- OH-terminated α-cristobalite SiO2(101) bearing 4.9 single Si–OH groups per square nanometer, Cr atom (in C5CrO5; bonded to 5 C, and to O of the surface) of the adsorbed product of the step Cr(CO)6 → Cr(CO)5* + CO, coverage 0.61 per nm²: HSE06 ΔSCF on r²SCAN+rVV10 geometries (remark: its lab check passed, but had no case like this; its calibration, in a metal, may not carry over; the product may have lower forms; less sure for a transition metal in a compound) core-level Cr 2p3/2 binding energy (from the vacuum level of the adsorbate-free surface, calibrated to one measured line) 580.51 eV